DFT results

[r²SCAN] a-InGaZnO₄ cooled at a rate of 270 × 10¹² K/s, O atom (bonded to 1 In and 2 Ga; 3.95 Å from the defect) at an O vacancy (charge 0; the missing O was bonded to 1 In and 2 Zn; nearest metals Zn at 1.7 Å, Zn at 1.7 Å, In at 2.5 Å, Ga at 3.6 Å and Zn at 3.6 Å) (remark: not checked against measurements; a learned potential made the glass; with the core hole its sign may differ): initial-state O 1s binding-energy shift (relative to its element's mean in the defect-free film) = -0.33 eV, initial-state O 1s binding-energy shift (relative to the same atom without the defect) = -0.12 eV